DFT results

r2SCAN with HSE06 band edges gives O vacancy in La4Al2O9 (P21/c) (site 4e at 0.43 0 0.11) (remark: further charges may be stable) a (+2/+1) defect level above the top of the valence band of 3.55 eV, a (+2/+1) defect level below the bottom of the conduction band of 2.17 eV, a (+1/0) defect level above the top of the valence band of 4.80 eV and a (+1/0) defect level below the bottom of the conduction band of 0.92 eV.